DFT results

Al$_{3}$NbTi$_{2}$ (Cmmm, No. 65); r2SCAN; unit-cell edge length a 3.978 Å; lattice parameter b 11.94 Å; c-axis length 4.093 Å; volumetric mass density 4.605 g/cm3; average nearest-neighbor distance ⟨d$_{NN}$⟩ 2.807 Å; minimum interatomic distance 2.786 Å